HfO2 in P42/nmc, N substituting for O, 1 in 16 by DFT-PBE (remark: doubtful: it includes the strain energy of another functional's geometry) -> substitutional energy 5.4 eV
orthorhombic HfPtGe₂ in Pmn2₁, (100) slab, 7.7 Å film by DFT-r2SCAN -> workfunction 4.4 eV
CoNi2Si6 in P-3m1 by DFT-PBEsol -> density of states N(E) averaged over approximately E_F ± 0.2 eV 0.175 states/eV per atom
tetragonal CoAg₂Cu in P4mm by EAM (force field) -> bulk modulus K 124 GPa
GaAlNP in R3m by DFT-PBE -> bulk modulus K 101 GPa
L12 Ni₃Fe in Pm-3m, (111) slab, 8.2 Å film by WC -> density of states N(E) averaged over approximately E_F ± 0.2 eV 0.856 states/eV per atom, maximum local spin moment 2.953 Bohr magnetons
alpha-BeCl2 in Ibam, Br substituting for Cl, 1 in 20 by r2SCAN+D3(BJ) -> computed width of the largest electronic gap close to E_F 6.782 eV, computed ε(lowest unoccupied) − ε(highest occupied) 6.782 eV
orthorhombic ZrNbP in Pnma by WC -> density of states N(E) averaged over approximately E_F ± 0.4 eV 0.428 states/eV per atom
rhombohedral Li₂MgAg₄Zn in R-3m, neutral lithium-on-magnesium antisite defect, 32-atom cell, from the pure elements by DFT-PBE -> formation energy 0.1 eV
ScAlN2 in R-3m, (11-20) surface, 6.0 Å film by DFT (LDA) -> computed energy gap 1.2 eV
cubic PdPt₃ in Pm-3m, (111) slab, 4.6 Å film by MACE-MPA-0 (machine-learned potential) -> E_surf 1.6 J m-2
Ga4AlSb3As2 in Imm2 by optB88-vdW -> formation enthalpy -0.3 eV/atom
cubic ZnTe in F-43m by DFT-PBE -> formation enthalpy -0.5 eV/atom; vs expt.: formation enthalpy -0.65 eV/atom (298 K)
tetragonal Au₂PdIn in P4/mmm by DFT-PBEsol -> density of states N(E) averaged over approximately E_F ± 0.4 eV 0.390 states/eV per atom
rock salt BaS, (001) slab, 9.6 Å film by DFT-r2SCAN -> electron affinity χ 1.9 eV; vs expt.: BaS (cubic, Fm-3m): electron affinity 0.84 eV (800 K)
cubic Li₂O in Fm-3m, (111) slab, 7.9 Å film by DFT (LDA) -> computed E_g^dir 3.386 eV